Task: estimate the r2SCAN+rVV10 result for CaInSb (I4/mmm).
Answer: energy width ΔE of the hyperbolic window 0.00 eV and avg. Im ε<sub>inter</sub> for λ from 800 to 2500 nm 28

Task: estimate the DFT (r2SCAN) result for Nb12Al3Sn (Pmmm).
Answer: energy width ΔE of the hyperbolic window 0.00 eV and avg. Im ε<sub>inter</sub> for λ from 800 to 2500 nm 48

Task: estimate the DFT (r2SCAN) result for YMg<sub>2</sub>Rh (Cmcm).
Answer: energy width ΔE of the hyperbolic window 0.00 eV and avg. Im ε<sub>inter</sub> for λ from 800 to 2500 nm 35

Q: What does DFT (r2SCAN) give for Ti2Pd9Al (P4/mmm)?
A: The energy width ΔE of the hyperbolic window is 0.00 eV and the avg. Im ε<sub>inter</sub> for λ from 800 to 2500 nm is 34.